Calculated properties

Calculations on a (11-20)-oriented ordered Ga0.5Al0.5As surface (P-3m1) (film 11.2 angstroms in thickness) with SCAN+rVV10 yield a workfunction of 5.58 eV.
With r²SCAN, we obtain for a neutral aluminum-on-phosphorus antisite in InAl2NP2 (I-4m2) (relative to the pure elements, supercell of 30 atoms) an energy of formation of 3.63 eV.
Calculations on Rb3ScBr6 (R-3) with HSE yield a calculated widest DOS gap near the Fermi level EF of 4.901 eV and a calculated energy separation between the highest filled and lowest empty states of 4.901 eV.
With optB88-vdW, we obtain for Sb substituting for Te (site 1 of 2) in W2S2SeTe (P3m1) (1 in 8) a calculated energy separation between the highest filled and lowest empty states of 0.000 eV.
With r2SCAN+D3(BJ)-ATM, we obtain for Mg4ZnSn3 intermetallic (P4/mmm) a V/N of 21.6 Å^3/atom.
Calculations on a neutral vacant silicon site (next to 1 Ge and 3 Si) in ordered Ge0.25Si0.75 (Pmm2) (32-atom simulation cell) with mBJ (remark: doubtful: the moment doesn't fit the electron count, so bands are partly filled on this k-mesh) yield a cell spin magnetic moment of 1.031 Bohr magnetons and a maximum local spin moment of 0.213 Bohr magnetons.
With r²SCAN, we obtain for a (100)-oriented surface of BaPd2Al5 intermetallic (Immm) (film 10.4 angstroms in thickness) a workfunction of 3.85 eV.
With LDA, we obtain for a (010)-oriented In2AlAs2Sb surface (Cm) (film 10.8 angstroms in thickness) a calculated bandgap of 0.82 eV.
With r²SCAN, we obtain for a gold dopant on an aluminum site in Mn2CoAl intermetallic (F-43m) (with 12.5% gold) (remark: doubtful: the run may have ended in a false, metastable or unconverged electronic or spin state) a cell spin magnetic moment of 62 Bohr magnetons and a maximum local spin moment of 3.611 Bohr magnetons.
With WC, we obtain for the lithium silver chloride LiAg3Cl4 (I-42m) an electron effective mass of 0.38 m_e.
With r²SCAN, we obtain for a freestanding sheet of MnAsS4 (C2/m) (2 ML) a mean density of states in a window of roughly ±0.2 eV centred on EF of 0.163 states/eV per atom, a spin polarization around the Fermi energy of -4.48 % and a maximum local spin moment of 2.796 Bohr magnetons.
With GGA-PBEsol, we obtain for CaZn2TeO6 (R3) a B0 of 138 GPa.